Calculated properties

Compound & Symmetry & Method & Result \\
\hline
orthorhombic Cs₂NaGeCl₅ & Cmc2₁ & r²SCAN+rVV10 & magnitude of the Ge quadrupole coupling constant 32.9 MHz; highest-frequency Ge NQR line 5.47 MHz \\
rhombohedral La₆BiO₁₂ & R3̄ & r²SCAN & magnitude of the Bi quadrupole coupling constant 169 MHz; highest-frequency Bi NQR line 28.2 MHz \\